r2SCAN with HSE06 band edges gives Al substituting for Hf in Hf7Ca2O16 [R-3] (Wyckoff site 18f, x = 0.0, y = 0.37, z = 0.89, optimal growth conditions for forming this defect) a defect formation enthalpy with the Fermi energy at midgap of 0.06 eV.